Simulation summary

Formula & Space group & Case & Method & Remark & Result \\
\hline
second intermediate in the aqueous cleavage of the Si-O bond of Si(OH)3-OH by NH3 & - & 3 further explicit waters, etchant at 1 mol/L, associative path; at this point: adduct & ωB97M-V/SMD//B3LYP-D4 & - & Wiberg bond index of the Si–O bond to the leaving group 0.42; partial charge on the central Si from IAO population analysis 1.86 e; leaving-oxygen IAO charge -0.72 e; Wiberg bond index (WBI) for the new Si-N bond 0.45 \\
wurtzite Al0.75Sc0.25N with Si on 6.25% of the cation sites and compensating vacancies on 2.08% of the cation sites & - & (0001) film at -3% biaxial strain, one quasi-random Al32Sc12Si3N48 cell & r2SCAN+rVV10 & - & Bader charge of Al (average) 2.50 e; Bader charge of Sc (average) 1.87 e; Bader charge of Si (average) 3.15 e; Bader charge of N (average) -2.33 e \\
a-InZnO (In:Zn = 1:5) & - & In atom (bonded to 6 O at 2.13 to 2.25 Å), defect-free, melt-quenched sample 2 & LAK on r2SCAN geometries & such values missed their lab check, which had only other elements; a learned potential made the glass & ¹¹⁵In C_Q 89 MHz \\
an O vacancy in amorphous InGaZnO4 (cooled at 3 K/ps) & - & 168-atom sample no. 4, Fermi level at the conduction band minimum, against ½O2 & DD-PBE0 & a learned potential made the glass; not checked against measurements & E$_{form}$ (q = +2, most stable site) 2.61 eV; E$_{form}$ (q = 0, most stable site) 2.82 eV \\
monoclinic hafnium(IV) oxide & - & $\mathrm{Co_{Hf}}$, 0 charge state, S = 5/2, symmetry close to C1 & r2SCAN on HSE06 geometries & a lower, rearranged state exists & combined contribution of all cobalt atoms to the net spin magnetisation 3.11 electrons; combined contribution of all hafnium atoms to the net spin magnetisation 0.00 electrons; combined contribution of all oxygen atoms to the net spin magnetisation 1.89 electrons \\
the gas-phase insertion Si(CH3)3(N(CH3)2) + SiCl2 → CH3N(CH3)Si(CH3)2SiCl2CH3 & - & - & PBE0-D3(BJ)//ωB97X-D3(BJ) & the same calculation in ωB97M-V missed its lab check on activation energies & activation enthalpy at 298 K relative to the separated reactants on the singlet surface 62.8 kJ/mol \\
interstitial H near the interface of amorphous Al2O3 on β-Ga2O3(-201) & - & 1.1 Å into the amorphous Al2O3 from interface 2, bonded to 1 O at charge +1, bonded to 1 Ga at charge -1, Fermi level at the VBM of β-Ga2O3, against H2 molecules & DFT-HSE06 & one site in one model; the H stays a proton, with its electrons on the stack's own atoms; not checked against measurements & ΔH$_{f}$ (q = 0) 1.94 eV \\
free-standing monolayer 1H-MoS2 with three empty S columns about one ring & - & 75-atom periodic supercell & HSE06+rVV10 on r2SCAN+rVV10 geometries & - & ε$_{HOMO}$ relative to E$_{vac}$ -6.04 eV; lowest unoccupied molecular orbital (LUMO) energy with respect to vacuum -5.14 eV \\
NiAl (nickel monoaluminide) & Pm-3m, #221 & $\mathrm{Fe_{Al}}$ & DFT-r2SCAN & - & Ω$_{rel}$ (supercell size: 216 sites) -0.5 Å3; nearest defect atom–Ni distance 2.47 Å; Bader charge of the Fe defect atom 0.39 e; on-site magnetic moment of the Fe point defect, component along the net moment of the supercell 3.01 μ_B \\
the reaction cyclo[CH2CH2CH2CH2CH]* → cyclo[CH2CH2CH2CHCH]* + H* on Si/Ti-terminated Ti5Si3(0001) & - & - & rev-vdW-DF2 & not checked against measurements; the program warned about an electronic state & ΔE$_{r}$ (each adsorbed species calculated separately) -0.69 eV \\
H-transfer step from adsorbed CH$_{3}$C(CH)OH to the Ru(10-15) surface, CH$_{3}$C(CH)OH* → CH$_{3}$C(CH)O* + H* & - & - & harmonic transition-state theory on RPBE//rev-vdW-DF2 & - & lg(k$_{fwd}$/s⁻¹) at 200 °C 8.8; lg(k$_{fwd}$/s⁻¹) at 300 °C 9.6; lg(k$_{fwd}$/s⁻¹) at 400 °C 10.2; common logarithm of the rate constant of the back reaction in s⁻¹ per site, at 300 °C and unit coverages 4.2 \\
F on O's site in amorphous In-Ga oxide (In:Ga = 1:5) & - & at an O site originally bonded to Ga at 1.84 Å, Ga at 1.87 Å, In at 2.09 Å, Fermi level at the conduction band minimum, against ½F2 and ½O2 & DFT-r2SCAN & a learned potential made the glass; not checked against measurements; one site in one model; in a larger cell the conduction band may take its electrons & charged-state formation energy (q = -1) 0.64 eV \\